Calculated properties

Task: estimate the r²SCAN+rVV10 result for TiLi₄S₄ (I-42m).
Answer: net magnetization 0.00 μ_B/atom

Task: estimate the r²SCAN+rVV10 result for BaAsS₃ (C2/m).
Answer: net magnetization 0.00 μ_B/atom

Task: estimate the DFT (r2SCAN) result for CdBaSiS₄ (Ama2).
Answer: net magnetization 0.00 μ_B/atom

Task: estimate the DFT (r2SCAN) result for RuCaSi (P4/nmm).
Answer: net magnetization 0.00 μ_B/atom

Q: What does DFT (r2SCAN) give for Zr₂PrF₁₁ (Ibam) (remark: 4f moments left out)?
A: The net magnetization is 0.00 μ_B/atom.

Q: What does r²SCAN+rVV10 give for gallium antimonate (P2₁2₁2)?
A: The net magnetization is 0.00 μ_B/atom.

Q: What does r²SCAN+U give for KTlCo2O4 (I-4)?
A: The net magnetization is 0.00 μ_B/atom.

Task: estimate the DFT (r2SCAN) result for Al₃IrCa₄Si₂ (Amm2).
Answer: net magnetization 0.00 μ_B/atom

Task: estimate the optB86b-vdW result for defect chalcopyrite mercury gallium selenide.
Answer: net magnetization 0.00 μ_B/atom

Task: estimate the DFT (r2SCAN) result for L10 AuCu (P4/mmm).
Answer: net magnetization 0.00 μ_B/atom

Q: What does DFT (r2SCAN) give for lithium tellurate (P-1)?
A: The net magnetization is 0.00 μ_B/atom.

Task: estimate the DFT (r2SCAN) result for Al₈Cu₄Nb (I4/mmm).
Answer: net magnetization 0.00 μ_B/atom

Q: What does DFT (r2SCAN) give for TiRh₂Te₄ (C2/m)?
A: The net magnetization is 0.00 μ_B/atom.

Task: estimate the r²SCAN+rVV10 result for VTl₃Se₄ (I-43m).
Answer: net magnetization 0.00 μ_B/atom

Task: estimate the DFT (r2SCAN) result for monoclinic Cu₂SiS₃.
Answer: net magnetization 0.00 μ_B/atom

Q: What does DFT (r2SCAN) give for Bi₃Ni₉As₈ (R-3m)?
A: The net magnetization is 0.00 μ_B/atom.

Task: estimate the DFT (r2SCAN) result for AuPt₂Cs (P6₃/mmc).
Answer: net magnetization 0.00 μ_B/atom

Task: estimate the r²SCAN+rVV10 result for Cd₂Ge₅Se₁₂ (I-4).
Answer: net magnetization 0.00 μ_B/atom

Task: estimate the DFT (r2SCAN) result for Sr₄LiB₃N₆ (Im-3m).
Answer: net magnetization 0.00 μ_B/atom

Task: estimate the DFT (r2SCAN) result for Gd₆N (P-31m).
Answer: net magnetization 0.00 μ_B/atom

Task: estimate the DFT (r2SCAN) result for AlAuLa (Pnma).
Answer: net magnetization 0.00 μ_B/atom

Q: What does DFT (PBE) give for half-Heusler ZnNiSb?
A: The net magnetization is 0.00 μ_B/atom.

Q: What does DFT (r2SCAN) give for Al₂ScYO₆ (P2₁/m)?
A: The net magnetization is 0.00 μ_B/atom.

Q: What does DFT (r2SCAN) give for silver sulfide bromide (R-3c)?
A: The net magnetization is 0.00 μ_B/atom.